First-principles data

Within GGA-PBEsol, a substitutional tin dopant in simple cubic Ge in Pm-3m, No. 221 (1 in every 32 substituted) (remark: doubtful: it includes the strain energy of another functional's geometry) is found to have a substitution energy of 0.1 eV.

Within r²SCAN, As substituting for C (site 3 of 3) in SnSi4C5 in I-4m2 (1 in 25) (remark: doubtful) is found to have a substitution energy of 3.0 eV.

Substitutional chlorine on the oxygen site (next to 2 Ta and 1 W) in WTaO4 in P-421m, No. 113 (1 in every 16 substituted) was studied in r2SCAN+rVV10, where its substitution energy equals 3.5 eV.

Within GGA-PBEsol, substitutional molybdenum on the iron site in C15 HfFe2 in Fd-3m, No. 227 (1 in every 16 substituted) (remark: doubtful: it includes the strain energy of another functional's geometry) is found to have a substitution energy of 0.8 eV.

Within r²SCAN, Mo substituting for Sb in NaLiSbNbO6 in R3 (1 in 4) (remark: doubtful: it includes the strain energy of another functional's geometry) is found to have a substitution energy of -1.6 eV.

Within RPBE, substitutional gallium on the germanium site (site 1 of 3) in ordered Ge0.375Si0.625 in P1, No. 1 (1 in every 12 substituted) (remark: doubtful: it includes the strain energy of another functional's geometry) is found to have a substitution energy of 0.4 eV.

V substituting for Hf (next to 4 S and 2 Se) in Hf3ZrS5Se3 in Cm (1 in 6) was studied in PET-OMat-S+D3(BJ) (machine-learned potential), where its substitution energy equals 2.9 eV.

Within LDA, substitutional tin on the indium site in chalcopyrite CuInSe2 (1 in every 8 substituted) (remark: doubtful: it includes the strain energy of another functional's geometry) is found to have a substitution energy of 1.1 eV.

Within MACE-MPA-0 (machine-learned potential), substitutional iodine on the sulfur site in Bi3Te2S in P-3m1, No. 164 (1 in every 6 substituted) (remark: doubtful: it includes the strain energy of another functional's geometry) is found to have a substitution energy of -0.5 eV.

Within r²SCAN, Cd substituting for In in In in I4/mmm (1 in 27) is found to have a substitution energy of 0.1 eV.

Within MACE-MPA-0 (machine-learned potential), substitutional hafnium on the titanium site in Sr2TiTaO6 in P4/mmm, No. 123 (1 in every 4 substituted) is found to have a substitution energy of -0.7 eV.

Substitutional boron on the nitrogen site (site 1 of 2) in Hf4CN3 in R-3m, No. 166 (1 in every 12 substituted) was studied in r²SCAN, where its substitution energy equals 2.3 eV.

Substitutional cobalt on the iron site in full-Heusler TaFe2Al in Fm-3m, No. 225 (1 in every 16 substituted) was studied in SevenNet-l3i5+D3(BJ) (machine-learned potential), where its substitution energy equals 0.0 eV.

Within r2SCAN+D3(BJ), substitutional antimony on the germanium site in ordered Ge0.25Si0.75O2 in Immm, No. 71 (1 in every 4 substituted) (remark: doubtful: it includes the strain energy of another functional's geometry) is found to have a substitution energy of 4.6 eV.

N substituting for P (next to 2 Al and 2 Ga) in InGa2AlP4 in P-4m2 (1 in 16) was studied in r2SCAN+rVV10 (remark: doubtful: it includes the strain energy of another functional's geometry), where its substitution energy equals 0.4 eV.

Within LDA, Al substituting for Ga (next to 4 Sb) in In2Ga2AsSb3 in P1 (1 in 8) (remark: doubtful: it includes the strain energy of another functional's geometry) is found to have a substitution energy of 0.0 eV.